Computed values

1. In2ScAlO6 (P-6m2): PBEsol elastic constant C33 280.2 GPa, elastic constant C44 80.86 GPa, Poisson's ratio (Hill average) 0.323, longitudinal speed of sound in a polycrystal 7.013 km/s, transverse speed of sound in a polycrystal 3.583 km/s, elastic Debye temperature 524.3 K
2. Pb2MgSe2Te (P-3m1), +0.8% uniaxial strain along [0001]: PBEsol hole mass (harmonic mean over directions) 0.223 m_e, energy relative to the unstrained cell 0.282 meV/atom, uniaxial stress, positive in tension 0.423 GPa
3. NaBiHf₂O₆ (P4mm, #99): HSE06 calculated band gap 4.16 eV
4. Si₃CGe₂ (P3m1, #156), biaxially strained by -1.5% in the (101̄0) plane, cell otherwise fixed: GFN1-xTB (tight binding) density of states within about 0.2 eV of the Fermi level 0.087 states/eV per atom, energy relative to the unstrained cell 5.815 meV/atom, mean in-plane stress, positive in tension -3.426 GPa
5. MoTl2B2 (Imm2): PET-MAD-S 1.6 (machine-learned potential) formation energy 0.67 eV per atom
6. AgInAsCl (R3m): MACE-MPA-0 (machine-learned potential) elastic constant C44 7.48 GPa
7. W4S5Se3 (Pm): HSE06@PBE calculated smallest direct gap 1.826 eV
8. ZrSi₅N₈ (I4̄, #82): PBE0@PBE calculated band gap 5.44 eV
9. Na2HCl (R-3m), +1% biaxial strain in the (10-10) plane: PBE strain normal to the (10-10) plane -0.759 %
10. Sc3InN4 (C2/m), at 6 GPa: r2SCAN lattice constant a 10.54 Å, lattice constant b 3.197 Å, lattice constant c 5.518 Å, density 5.539 g/cm³, mean distance to the nearest neighbour 2.221 Å
11. BAs (P6₃/mmc, #194), (0001) biaxial strain, ε = +0.5%: rev-vdW-DF2 energy relative to the unstrained cell 1.198 meV/atom, mean in-plane stress, positive in tension 2.125 GPa
12. Sb₄S₃Se₃, atomically thin sheet, in-plane strain: -1%, biaxial: HSE06 calculated smallest direct gap 1.819 eV
13. In₃Ga₃PAs₅ (Pmm2, #25), under uniaxial strain of +1.5% in the [001] direction: r2SCAN energy relative to the unstrained cell 1.205 meV/atom, uniaxial stress, positive in tension 1.076 GPa
14. Co₂ZrSi₂ (I4/mmm, #139), (001) biaxial strain, ε = -2%: PBEsol lattice constant a 3.635 Å, lattice constant c 9.748 Å, density 6.839 g/cm³, mean distance to the nearest neighbour 2.336 Å, shortest distance from Zr to its first shell of neighbours 2.826 Å, longest distance from Zr to its first shell of neighbours 3.040 Å
15. zinc-blende AlAs (F4̄3m, #216), biaxially strained by +2% in the (111) plane, cell otherwise fixed: GLLB-SC calculated smallest direct gap 2.729 eV [experiment: unstrained AlAs (zincblende, F-43m): smallest direct gap = 2.95 eV (300 K)]
16. brunogeierite (GeFe₂O₄), pressurized to 6 GPa: PBE lattice constant a 8.363 Å, density 5.639 g/cm³, mean distance to the nearest neighbour 1.878 Å, shortest distance from O to its first shell of neighbours 1.788 Å, longest distance from O to its first shell of neighbours 1.788 Å, change in volume -3.162 % [experiment: GeFe2O4 (spinel, Fd-3m) at ambient pressure: a = 8.411 Å, density = 5.51 g/cm³ (calculated from cell)]